| compound | space group | case | method | result | experimental value |
|---|---|---|---|---|---|
| Ti6Nb7Mo3Cu2 | P4mm | compare: mixture | RPBE against the same mixture | energy in RPBE above the mixture of its competing phases 41 meV per atom | - |
| Rb2ZrF6 | P-3m1 | - | HSE06 | formation energy -3.55 eV/atom | - |
| LiYbSi2O6 | C2/c | - | the free ion's multiplets | free f ion's effective moment at 300 K 4.5 μB | - |
| FeBrF2 | P4/nmm | - | r2SCAN+U | density 3.57 g/cm³; energy above competing phases 79 meV/atom | - |
| AuRhTeBr2 | P21/m | - | r2SCAN+rVV10 | density 7.22 g/cm³; energy above competing phases 37 meV/atom; cohesive energy 3.40 eV/atom | - |
| CaGdAlO4 | I4mm | - | PBE | density 5.87 g/cm³; energy above competing phases 28 meV/atom; cohesive energy 6.23 eV/atom | - |
| MnPt | I41/amd | - | PBE | net magnetic moment 0.00 μB/atom | - |
| Ag2O | R-3m | - | PBE | calculated band gap 0.00 eV | Ag2O (Pn-3m): band gap 1.46 eV |
| Ca2PtZn | Pmc21 | - | r2SCAN | formation energy -0.71 eV/atom | - |
| Fe7O10 | C2/m | - | r2SCAN | formation energy -1.59 eV/atom | - |
| LiRhIn | P63/mmc | - | r2SCAN | formation energy -0.41 eV/atom | - |
| UMgPt2 | Fm-3m | - | r2SCAN | density 14.01 g/cm³; energy above competing phases 78 meV/atom; cohesive energy 5.43 eV/atom; states at Fermi level 0.89 per eV per atom | - |
| Eu2AsI | R-3m | - | r2SCAN | net magnetic moment 3.50 μB/atom | - |
| Ba2Pt10Ag2Hg5 | C2 | - | r2SCAN | net magnetic moment 0.00 μB/atom | - |
| Zn3FeTe4 | P-43m | - | PBE | density 5.44 g/cm³; energy above competing phases 109 meV/atom; cohesive energy 2.51 eV/atom; states at Fermi level 0.78 per eV per atom | - |
| LiBeH3 | R-3 | - | DD-RSH-CAM | calculated excess of the least direct gap over the band gap by DD-RSH-CAM 0.09 eV | - |